{"compound": "L12 Al3Li", "system": "+6.75% [001]/[110] shear strain", "method": "PBE", "lowest optical phonon frequency at Γ (imaginary shown as negative) [cm⁻¹]": 188.3}
{"compound": "ZnCdMg6Se8", "space_group": "Cmmm, No. 65", "method": "MACE-MPA-0 (machine-learned potential)", "lowest optical phonon frequency at Γ (imaginary shown as negative) [cm⁻¹]": 41.46}
{"compound": "Ga2InAsSb2", "space_group": "I-4m2, No. 119", "method": "PET-MAD-S 1.6 (machine-learned potential)", "lowest optical phonon frequency at Γ (imaginary shown as negative) [cm⁻¹]": 46.73}
{"compound": "ordered HgS0.5Se0.5", "space_group": "P3m1, No. 156", "method": "PBE", "lowest optical phonon frequency at Γ (imaginary shown as negative) [cm⁻¹]": 21.61}
{"compound": "CaFCl", "space_group": "P63/mmc, No. 194", "system": "(11-20) in-plane biaxial strain of +2%, no out-of-plane cell relaxation", "method": "PBE", "lowest optical phonon frequency at Γ (imaginary shown as negative) [cm⁻¹]": -39.61, "direction-averaged optical dielectric constant": 2.867, "long-wavelength refractive index n_∞ averaged over polarisation directions": 1.693, "measured": "unstrained CaFCl (phase not stated): refractive index 1.668 (at 589 nm, middle principal value)"}
{"compound": "ScTiLa2O6", "space_group": "P4/mmm, No. 123", "method": "MACE-MPA-0 (machine-learned potential)", "lowest optical phonon frequency at Γ (imaginary shown as negative) [cm⁻¹]": -114.0}
{"compound": "lonsdaleite germanium", "system": "(0001) in-plane biaxial strain of -3%, no out-of-plane cell relaxation", "method": "GFN1-xTB (tight binding)", "lowest optical phonon frequency at Γ (imaginary shown as negative) [cm⁻¹]": 40.60}
{"compound": "NbSSe", "system": "freestanding sheet", "method": "PBEsol", "lowest optical phonon frequency at Γ (imaginary shown as negative) [cm⁻¹]": 159.8}